Simulation summary

compound  space group  case  method  remark  (2+/0) level relative to the valence band maximum [eV]  (2+/0) level's depth below the conduction band minimum [eV]
orthorhombic Si2N2O (disilicon dinitride oxide)  Cmc21  substitutional P on the Si site adjacent to a H interstitial  HSE06  P_Si–H_i(+2) is lower with its parts further apart  2.61  4.00